| compound | symmetry | system | functional | remark | result |
|---|---|---|---|---|---|
| p(2×2) asymmetric-dimer reconstruction of clean Ge(100) | - | O atom (bonded to H and C) of intact adsorbed HCOOH, coverage 0.78 per nm² | HSE06 ΔSCF on r2SCAN+rVV10 geometries | less sure, as electrons probably drifted into a level that the hole pulls down | O 1s core ionization energy (relative to the vacuum level of the surface with no adsorbate, calibrated using one experimental peak) 538.98 eV |
| Hf0.5Zr0.5O2:Al (Pca2₁, 6.25% cation-site substitution, 1.56% of O sites vacant for charge balance) | - | clamped to the polar phase's (111) plane at +1% biaxial strain, in its own lowest orientation, one quasi-random Hf15Zr15Al2O63 cell | DFT-r2SCAN | not checked against measurements | theoretical electronic band gap (counting any defect levels) 4.01 eV |
| arsenic selenide (As2Se3) | C2/m | Si interstitial defect (Si_i) | DD-RSH-CAM | a charge may not be stable; a lower state may be missing; this method missed its lab check | (4+/2+) charge transition level above the VBM 0.05 eV; (4+/2+) charge transition level below the CBM 0.89 eV |
| wurtzite Al0.75Sc0.25N with La on 16.7% of the cation sites | - | (0001) film at +3% biaxial strain, one quasi-random Al28Sc12La8N48 cell, lowest unconstrained path found for polarization reversal in 48 formula units | r2SCAN+rVV10 | not checked against measurements | polarisation switching barrier 23.1 meV per formula unit |
| Os(C5H7O2)3(cr) | - | molecular crystal, space group P21/c, 4 formula units per primitive cell, hypothetical packing copied from the Ru analogue, an ordered model of a disordered crystal | r2SCAN+rVV10//rev-vdW-DF2 | the same calculation in rev-vdW-DF2 missed its lab check on differences between like compounds | static energy of sublimation ΔE_sub, phonons and molecular vibrations excluded 153.8 kJ/mol; enthalpy of sublimation at 298 K, estimated as the static sublimation energy minus 2RT 148.9 kJ/mol |
| cobalt monosilicide (CoSi) | P213 | unsupported (100) film with a thickness of 1.1 nm, made, 20 atomic layers, both faces Co/Si-terminated and cut 1.32 Å above the next Co/Si layer | PBEsol on rescaled r2SCAN geometries | functionals differ widely on its moments | maximum atomic magnetic moment 0.23 μB; minimum local magnetic moment (negative if antiparallel to the largest) -0.06 μB; net magnetic moment per 20-atom cell (sum of atomic moments) 0.17 μB |
| corundum (aluminum oxide) | - | complex of a H interstitial defect and a native O interstitial (H_i–O_i), charge +1, C1 symmetry, local vibrational mode: the 3rd highest of 4, a bend or wag of H across its bond to O | DFT-r2SCAN | - | proportion of the vibrational mode's kinetic energy localised on the hydrogen of the defect 0.91; modal KE fraction (O neighbour, 1.05 Å from defect H) 0.05; angle between the c axis and the displacement of the defect H atom 68 ° |
| Mo(110) (clean surface) | - | reaction Ru(EtCp)2 → C14H17Ru* + H* (by C-H scission; Ru(EtCp)2 = bis(ethylcyclopentadienyl)ruthenium) at a full inhibitor layer of butanethiol (bound by BuSH → C4H9S* + ½ H2; 5.9 per nm²), less one molecule per cell,, 1.54 nm² cell | optB88-vdW//r2SCAN+rVV10 | not checked against measurements; an unconfirmed saddle; the inhibitors move aside, over an unknown barrier | transition-state energy relative to the separated reactants 0.94 eV; activation barrier from the adsorbed state 1.81 eV; ΔETS = ETS(with inhibitor) − ETS(without inhibitor), best site on each surface 3.42 eV |
| model native oxide of W: a-WO3, 4.1 OH nm⁻² | - | bis(ethylcyclopentadienyl)ruthenium adsorbed on a full inhibitor layer of trimethoxy(propyl)silane (bound by Si(nPr)(OMe)3 + H* → SiC5H13O2* + CH4O; 2.0 per nm²), 1.46 nm² cell | r2SCAN+rVV10 | one patch of a glass that a learned potential made | closest approach of the molecule's H to any inhibitor O atom 2.32 angstrom; h(Ru) of the precursor above the uppermost heavy atom of the unperturbed layer 1.0 angstrom; total Bader charge of the adsorbed molecule 0.01 e |
| CH2OH(a) → HCHO(a) + H(a) on the Si-terminated (111) face of NiSi2 | - | - | RPBE//rev-vdW-DF2 | - | forward barrier Ea,fwd, referenced to the adsorbed reactant 1.13 eV |
| hydroxylated monoclinic HfO2(-111), with 2.3 terminal OH and 2.3 bridging OH per nm² | - | band of the O-H stretch of OH bonded to two Hf (one mode per cell) at the reacting site after the step OH* + EtSH → SEt* + H2O, 1.3 nm² cell | r2SCAN+rVV10 | such values missed their lab check in r2SCAN+rVV10; the product may have lower forms | ν̃_harm 3782 cm⁻¹; anharmonic wavenumber estimated from a Morse potential 3595 cm⁻¹; harmonic wavenumber ν̃ of the deuterated analogue (D instead of H) 2753 cm⁻¹ |
| AlN (wurtzite), Y content 8.33% of all cation sites, Y in alternate (0001) layers only | - | stress-free, Al44Y4N48 cell, lowest unconstrained path found for polarization reversal in 48 formula units | HSE06 on r2SCAN+rVV10 geometries | not checked against measurements | polarisation switching barrier 78.6 meV per formula unit |
| nitrogen incorporated in place of oxygen in an amorphous Ga-Zn-O network (Ga-to-Zn ratio of 2 to 1) | - | at an O site originally bonded to Ga at 1.83 Å, Ga at 1.94 Å, Zn at 2.09 Å | DFT-HSE06 | a learned potential made the glass; not checked against measurements, and a related check on crystals missed; one site in one model; includes a lasting rearrangement of the glass | (1+/1−) charge transition level above the VBM 1.73 eV |
| amorphous indium-gallium oxide (3:1 In:Ga) | - | In atom (bonded to 4 O; 2.87 Å from the defect) at an O vacancy (charge 0; the missing O was bonded to 2 In and 1 Ga; nearest metals Ga at 1.6 Å, In at 2.0 Å, In at 2.6 Å, In at 2.9 Å and In at 3.7 Å) | DFT-r2SCAN | such values missed their lab check, which had only other elements; a learned potential made the glass | quadrupole coupling constant C_Q of ¹¹⁵In -268 MHz; asymmetry ηQ of the quadrupole coupling tensor 0.38 |
| low quartz (silica) | - | Ir atom occupying a Si lattice site (Ir_Si), net spin 2 μB at charge +1 and 3 μB at charge 0, in a metastable form at charge +1 | HISS + one-dimensional multiphonon theory with HSE06 coupling | from an extrapolated curve; such values missed their lab check badly, and real capture can be far faster | direct multiphonon hole capture cross-section at 300 K, charge state 0 2.9e-17 cm² |
| the reaction CH3I* → CH3* + I* on Si-terminated NbSi2(10-12) | - | - | r2SCAN+rVV10//rev-vdW-DF2 | not checked against measurements | ΔE of reaction with adsorbates at infinite separation -1.97 eV |
| Sn-substituted anatase TiO2 (1 Sn on Ti sites per 8 formula units) | - | stress-free, space group P-42m, the ideal anatase cell's axes a ≤ b, single domain at 0 K and fixed strain | DFT (LDA) | the same calculation in r2SCAN+rVV10 missed its lab check | average total (electronic + ionic) dielectric constant 40.6; static εr (E ∥ a) 49.3; εb(0) 49.3; static dielectric tensor component εcc 23.1 |
| Nb(110) with 0.8 F/nm² on the terrace | - | etch step *NbF3 + *F → NbF4(g) (the Nb is an adatom, and takes F from the terrace), 1.23 nm² cell | r2SCAN+rVV10 | not checked against measurements; the open-shell product is less sure | ΔEr for forming the separated products 3.91 eV; desorption energy of the gaseous reaction product 3.32 eV; ΔE_des of the volatile product from its most stable adsorbed configuration located 3.81 eV |
| Ba1 Sn1 | Cmcm | axes c < a < b | RPBE + Boltzmann transport with electron-phonon scattering | the same calculation in r2SCAN missed its lab check | phonon-limited electrical resistivity along a at 295 K 59.3 micro-ohm cm; phonon-limited electrical resistivity along b at 295 K 250 micro-ohm cm; electrical resistivity due to phonon scattering at 295 K, current along c 36.4 micro-ohm cm; phonon-limited electrical resistivity at 295 K from the direction-averaged conductivity 62.0 micro-ohm cm; phonon-limited electron mean free path at 295 K, calculated as ρλ divided by the phonon-limited resistivity 9.18 nm |
| Al3 Ni2 | P-3m1 | (01-11) slab, outer planes as cut: Al/Ni/Al/Al at depths of 0.0/0.5/0.9/1.9 Å, axes: 4.0 × 4.0 × 4.9 Å | RPBE//rev-vdW-DF2 | not checked against measurements | surface energy γ (at mid-range chemical potentials) 1.95 J/m² |
| amorphous Si3N4, surface groups: 4.3 NH2/nm² + 4.3 NH/nm² | - | reaction N-H* + Hf(NEtMe)4 → N-Hf(NEtMe)3* + HNEtMe (Hf(NEtMe)4 = tetrakis(ethylmethylamido)hafnium) at a full inhibitor layer of acetic acid (bound by AcOH + NH2* → C2H3O2* + NH3; 4.3 per nm²), less one molecule per cell,, 1.16 nm² cell | r2SCAN+rVV10 | one patch of a glass that a learned potential made; the slab has a lower form | QTAIM charge of the reacting H atom at the transition state 0.50 e; QTAIM charge of the reacting Hf atom at the transition state 2.47 e |
| amorphous multicomponent oxide with In, Ga and Zn cations in a mole ratio of 1:2:1 | - | H atom (neighbours Ga at 1.58 Å (which has 3 O); nearest O at 2.69 and 2.72 Å) at an O vacancy holding one H (charge 0; as H on metal; the missing O was bonded to 3 In and 1 Ga; nearest metals Ga at 2.2 Å, In at 2.4 Å, In at 2.5 Å, In at 2.6 Å and Zn at 3.1 Å) | LAK on r2SCAN geometries | a learned potential made the glass; it may ionize in a larger cell; this form is never the stable one in HSE06 | s-like net spin within the atom's PAW radius 0.005 electrons |
| gas-phase dissociative electron attachment e⁻ + ZnMe(OtBu) → ZnMe + OtBu⁻ | - | - | ωB97M-V//ωB97X-D3(BJ) | not checked against measurements | thermochemical threshold at 0 K 2.05 eV |
| barium-doped TiO2 anatase (2 Ba in place of titanium and 2 vacant oxygen sites in 8 formula units) | - | lowest arrangement found, stress-free, space group P-1, the ideal anatase cell's axes a ≤ b, single domain at 0 K and fixed strain | DFT (LDA) | the same calculation in r2SCAN+rVV10 missed its lab check; the anatase cell is probably only metastable | secant permittivity along a between ±1 MV/cm 17.2; polarization change ΔP along a under an applied field of 1 MV/cm 1.43 μC/cm2; ESD at 1 MV/cm along a 0.72 J/cm³ |